Calculations on an O atom (neighbours In at 2.09 Å (which has 6 O), In at 2.09 Å (6 O), In at 2.16 Å (6 O)) in low-density a-InGaZnO₄ (ρ = 5.53 g/cm³) (melt-quench model no. 3, without defects, 1 eV smearing, energy calibration from the experimental ZnO peak position) with r²SCAN with half a core hole (remark: such values missed their lab check; a learned potential made the glass) yield an O K-edge absorption threshold (taken at a cross-section of 0.25 Mb) of 531.26 eV, a centroid energy of the O K-edge absorption spectrum between 528 and 548 eV of 538.32 eV, an energy position of peak 1 of 3 in the O K-edge X-ray absorption near-edge structure of 533.4 eV, an O K-edge XAS peak position (peak 2 of 3) of 538.9 eV and an energy of the 3rd of 3 absorption maxima at the oxygen K edge of 546.7 eV.